First-principles data

compound	system	functional	remark	Fermi-level-independent charge state within the band gap of Si [e]
SiO2 on Si(001) (model 3)	Si dangling bond (backed by three Si, a centre of the Pb family) with added CH3 near the interface, 0.9 Å into the Si from interface 1	DFT-HSE06	one site in one model; shallow levels aren't counted; a lower structure may be missing; its depth differs with its charge	0.00
an O vacancy near the interface of HfO2/SiO2 on Si(001) (model 2)	1.0 Å into the amorphous SiO2 from interface 3, the second interface of SiO2 with HfO2, at a site bonded to 2 Si	HISS	one site in one model; shallow levels aren't counted	0.00